BeCrP2O7 in P21, temperature: 600 by HSE06 => four-phonon scattering fraction for heat-carrying phonons at 600 K (BTE, HSE06) 37.9 %, mean free path above which phonons carry half of the heat at 600 K (Boltzmann transport, HSE06) 13.5 nm
V<sub>2</sub>SiO<sub>5</sub> in Fddd, No. 70, temperature: 600 by HSE06 => four-phonon scattering fraction for heat-carrying phonons at 600 K (BTE, HSE06) 10.9 %, mean free path above which phonons carry half of the heat at 600 K (Boltzmann transport, HSE06) 9.5 nm